According to r²SCAN, Sc2SrF8 (#12) has a calculated direct band gap of 6.34 eV.
According to Meep, on r2SCAN, Sc4GeTe3 (#65) has a wire-grid polarisation extinction ratio for 365 nm light of 21.6 dB and a wire grid polarizer transmission (365 nm) of 68 %.
At the r²SCAN level, cesium dithionate (#186) shows a formation energy of -1.78 eV per atom.
According to HSE, Cu2CdSiTe2S2 (C2) has a calculated direct band gap of 1.66 eV, a calculated band gap with SOC of 1.58 eV, a calculated density of 5.18 g/cc and an energy above the convex hull of competing phases of 54 meV atom⁻¹.
According to DD-r2SCANH with spin-orbit coupling, Zr2SeS5 (Pm) has a DD-r2SCANH minimum direct gap minus fundamental gap of 0.05 eV.
Experiment gives Hf (phase not stated) a bulk modulus of 109 GPa (298 K, isothermal). At the r²SCAN level, ω-hafnium shows a bulk modulus B of 112 GPa.
According to PET-MAD, in a cluster expansion on structures that the potential relaxed and DFT didn't, zincblende GeSi (#216) has a cluster-expansion antisite content at 1000 K based on a machine-learning force field of 50 % and an E_ord (MLIP-CE) of -8 meV atom⁻¹.
At the r2SCAN+U level, CaVO2 (C2/m) shows a bulk modulus B of 144 GPa.
At the anisotropic Eliashberg theory in r2SCAN level, AgCu7 (#225) shows a r2SCAN superconducting critical temperature from the anisotropic Eliashberg equations with any spin–orbit coupling (SOC) correction applied of 0.0 K.
According to G0W0@r2SCAN (with r2SCAN's spin-orbit coupling added), AlGeSe (R-3m) has a calculated minimum direct band gap (G0W0+SOC) of 1.58 eV and a calculated E_g,dir − E_g (G0W0+SOC) of 0.00 eV.
At the r²SCAN level, Ag2SO3 (P21/c) shows an ion-clamped dielectric constant (r²SCAN) of 4.25.
According to r²SCAN, Al2Mo3O12 (R-3c) has a mean atomic volume of 16.1 Å^3/atom.
According to r²SCAN, a (311)-oriented TiCu3Te4 surface (#215) has a specific surface energy of 0.49 J/m².
According to r2SCAN+rVV10, Ag3KTeSe (#12) has a mean atomic volume of 25.5 Å^3/atom.
According to r²SCAN, a (010)-oriented InMg2PN4 surface (#31) has a specific surface energy of 1.48 J/m².
According to r²SCAN, Bi2GeO5 (#36) has an ion-clamped dielectric constant (r²SCAN) of 4.83.
According to r2SCAN+rVV10, a (130)-oriented AgLa3O surface (#63) has an electron work function of 2.81 eV.
At the r2SCAN with the coupling to phonons level, Sc3Ni4Ge4 (Immm) shows a γ (r2SCAN, with SOC correction if any) of 14.54 mJ/(mol K²).
At the r²SCAN level, SrMo2O12As2 (#14) shows a bulk modulus B of 60 GPa.
At the r2SCAN+rVV10 level, BiSb3Te3 (R-3m) shows a calculated density of 6.90 g/cc, an energy above the convex hull of competing phases of 6 meV atom⁻¹, a cohesion energy of 2.77 eV per atom and an electronic density of states at the Fermi level N(E_F) of 0.03 per eV per atom.
According to r2SCAN+rVV10, Na2MnSnS4 (C2) has a calculated density of 3.16 g/cc, an energy above the convex hull of competing phases of 44 meV atom⁻¹ and a cohesion energy of 3.71 eV per atom.
According to an optimally tuned hybrid (PBE-based, with a spin-orbit correction), Ga4TeSe3 (Cm) has a calculated optimally tuned hybrid-functional separation between the lowest direct gap and the fundamental gap of 0.00 eV.
According to r²SCAN, a (130)-oriented RuZr4 surface (#87) has a specific surface energy of 1.76 J/m².
At the r²SCAN level, TbK3Cl6 (#14) (remark: 4f levels left out) shows a calculated energy gap of 6.02 eV.